Simulation summary

| Crystal | Case | Functional | Remark | Result |
|---|---|---|---|---|
| SiO2(101) surface (α-cristobalite) bearing 4.9 OH/nm² as single silanols | reaction O-Cr(acac)2* + H2O → O-Cr(OH)(acac)* + Hacac (co-reactant's ligand exchange; following O-H* + Cr(acac)3 → O-Cr(acac)2* + Hacac; the grafted Cr is bonded to one O and one OH of the surface), 1.63 nm² surface cell | transition-state theory on RPBE//r2SCAN+rVV10 | r2SCAN+rVV10 missed its lab check on barriers; a lower path may exist; the products lie above the transition state; the saddle may be that of another motion | log10 of the rate of crossing the barrier in s⁻¹ (from the gas at 1 Torr, per free site, 100 °C) -9.0; log10 of the rate of crossing the barrier in s⁻¹ (from the gas at 1 Torr, per free site, 200 °C) -6.8; log10 of the rate of crossing the barrier in s⁻¹ (from the gas at 1 Torr, per free site, 300 °C) -5.3; log10 of the rate of crossing the barrier in s⁻¹ (from the gas at 1 Torr, per free site, 400 °C) -4.3; log10 of the rate constant of crossing the barrier in s⁻¹ (from the adsorbed state, 100 °C) -1.9; log10 of the rate constant of crossing the barrier in s⁻¹ (from the adsorbed state, 200 °C) 1.2 |
| clean AlAs(110) | reaction GeH4(g) → GeH3* + H* (dissociative adsorption; GeH3 goes to the Al atom and H to the As atom) at two bonded surface atoms (bare Al and bare As), 1.36 nm² cell | transition-state theory on HSE06-D3(BJ)//r2SCAN+rVV10 | r2SCAN+rVV10 missed its lab check on barriers | log10 of the rate of crossing the barrier in s⁻¹ (from the gas at 1 Torr, per free site, 400 °C) -0.7; log10 of the rate of crossing the barrier in s⁻¹ (from the gas at 1 Torr, per free site, 550 °C) 0.1; log10 of the rate of crossing the barrier in s⁻¹ (from the gas at 1 Torr, per free site, 700 °C) 0.7; log10 of the rate constant of crossing the barrier in s⁻¹ (from the adsorbed state, 400 °C) 4.7; log10 of the rate constant of crossing the barrier in s⁻¹ (from the adsorbed state, 550 °C) 6.1; log10 of the rate constant of crossing the barrier in s⁻¹ (from the adsorbed state, 700 °C) 7.1 |
| HfF4(-111) | ligand transfer F* + HCl → Cl* + HF, which hands Cl to a top Hf atom (originally bonded to 6 F), 1.78 nm² cell | transition-state theory on r2SCAN+rVV10 | this method missed its lab check on barriers; the barrier may be largely the molecule's release from another site; the products lie above the transition state | log10 of the rate of crossing the barrier in s⁻¹ (from the gas at 1 Torr, per free site, 150 °C) 3.5; log10 of the rate of crossing the barrier in s⁻¹ (from the gas at 1 Torr, per free site, 250 °C) 3.3; log10 of the rate of crossing the barrier in s⁻¹ (from the gas at 1 Torr, per free site, 350 °C) 3.1; log10 of the rate constant of crossing the barrier in s⁻¹ (from the adsorbed state, 150 °C) 8.5; log10 of the rate constant of crossing the barrier in s⁻¹ (from the adsorbed state, 250 °C) 9.3; log10 of the rate constant of crossing the barrier in s⁻¹ (from the adsorbed state, 350 °C) 9.9 |
| otherwise pristine mixed-dimer GaP(001)(2×4) | reaction PH3(g) + Cl* → PH2* + HCl(g) (exchange with a surface group; the molecule's H atom bonds to the surface group's Cl atom, and the rest of the molecule stays on the surface) at a surface Ga atom, an adjacent phosphorus terminated by hydrogen, lateral cell area 2.36 nm² | transition-state theory on HSE06-D3(BJ)//r2SCAN+rVV10 | not checked against measurements; a lower path may exist; the barrier may be largely the molecule's release from another site; the products lie above the transition state | log10 of the rate of crossing the barrier in s⁻¹ (from the gas at 1 Torr, per free site, 400 °C) -0.8; log10 of the rate of crossing the barrier in s⁻¹ (from the gas at 1 Torr, per free site, 550 °C) -0.2; log10 of the rate of crossing the barrier in s⁻¹ (from the gas at 1 Torr, per free site, 700 °C) 0.3; log10 of the rate constant of crossing the barrier in s⁻¹ (from the adsorbed state, 400 °C) 3.3; log10 of the rate constant of crossing the barrier in s⁻¹ (from the adsorbed state, 550 °C) 5.0; log10 of the rate constant of crossing the barrier in s⁻¹ (from the adsorbed state, 700 °C) 6.1 |
| hydroxylated α-Al2O3(0001) surface bearing 15.3 bridging OH per nm² | reaction O-H* + SiH3Cl → O-SiH3* + HCl (first ligand exchange), 1.37 nm² supercell | transition-state theory on HSE06-D3(BJ)//r2SCAN+rVV10 | r2SCAN+rVV10 missed its lab check on barriers | log10 of the rate of crossing the barrier in s⁻¹ (from the gas at 1 Torr, per free site, 100 °C) -1.2; log10 of the rate of crossing the barrier in s⁻¹ (from the gas at 1 Torr, per free site, 200 °C) -0.7; log10 of the rate of crossing the barrier in s⁻¹ (from the gas at 1 Torr, per free site, 300 °C) -0.3; log10 of the rate of crossing the barrier in s⁻¹ (from the gas at 1 Torr, per free site, 400 °C) -0.1; log10 of the rate constant of crossing the barrier in s⁻¹ (from the adsorbed state, 100 °C) 3.1; log10 of the rate constant of crossing the barrier in s⁻¹ (from the adsorbed state, 200 °C) 4.9 |
| (2×1) Si0.5Ge0.5(100) with one fluorine atom chemisorbed on each atom of the surface dimers | etch step (*Ge)(*Si)(*SiF)GeF + HF(g) → (*Ge)(*SiF)GeF2 + *SiH (HF breaking the Ge-Si back bond), reacting Ge (pre-reaction bonds Ge–F 1.75, Ge–Si 2.40/2.47, Ge–Ge 2.44 Å), 2.40 Å bond broken, 1.22 nm² slab cell | transition-state theory on HSE06-D3(BJ)//r2SCAN+rVV10 with a ωB97M-V cluster correction | r2SCAN+rVV10 missed its lab check on barriers; one random arrangement of the alloy | log10 of the rate of crossing the barrier in s⁻¹ (from the gas at 1 Torr, per free site, 25 °C) -22.3; log10 of the rate of crossing the barrier in s⁻¹ (from the gas at 1 Torr, per free site, 250 °C) -11.5; log10 of the rate of crossing the barrier in s⁻¹ (from the gas at 1 Torr, per free site, 600 °C) -5.7; log10 of the rate constant of crossing the barrier in s⁻¹ (from the adsorbed state, 25 °C) -20.2; log10 of the rate constant of crossing the barrier in s⁻¹ (from the adsorbed state, 250 °C) -6.1; log10 of the rate constant of crossing the barrier in s⁻¹ (from the adsorbed state, 600 °C) 1.4 |
| otherwise Cl-covered Si(001)-2×1 | reaction P(SiH3)3(g) → P(SiH3)2* + SiH3* (dissociative adsorption) at the two atoms of one dimer (bare Si and bare Si), 2.36 nm² cell | transition-state theory on rev-vdW-DF2//r2SCAN+rVV10 | r2SCAN+rVV10 missed its lab check on barriers | log10 of the rate of crossing the barrier in s⁻¹ (from the gas at 1 Torr, per free site, 600 °C) 4.2; log10 of the rate of crossing the barrier in s⁻¹ (from the gas at 1 Torr, per free site, 800 °C) 3.2; log10 of the rate of crossing the barrier in s⁻¹ (from the gas at 1 Torr, per free site, 1000 °C) 2.6; log10 of the rate constant of crossing the barrier in s⁻¹ (from the adsorbed state, 400 °C) 10.2; log10 of the rate constant of crossing the barrier in s⁻¹ (from the adsorbed state, 600 °C) 10.7; log10 of the rate constant of crossing the barrier in s⁻¹ (from the adsorbed state, 800 °C) 11.0 |
| H-terminated Ge(111) (one H per surface Ge atom) | etch step (*Ge)GeH(OH)2 + H2O(g) → *GeH + GeH(OH)3(g) (H2O breaking the last Ge-Ge back bond), 1.25 nm² surface cell | transition-state theory on HSE06-D3(BJ)//r2SCAN+rVV10 | r2SCAN+rVV10 missed its lab check on barriers | log10 of the rate of crossing the barrier in s⁻¹ (from the gas at 1 Torr, per free site, 25 °C) -19.2; log10 of the rate of crossing the barrier in s⁻¹ (from the gas at 1 Torr, per free site, 250 °C) -9.9; log10 of the rate of crossing the barrier in s⁻¹ (from the gas at 1 Torr, per free site, 600 °C) -4.8; log10 of the rate constant of crossing the barrier in s⁻¹ (from the adsorbed state, 25 °C) -14.7; log10 of the rate constant of crossing the barrier in s⁻¹ (from the adsorbed state, 250 °C) -3.0; log10 of the rate constant of crossing the barrier in s⁻¹ (from the adsorbed state, 600 °C) 3.2 |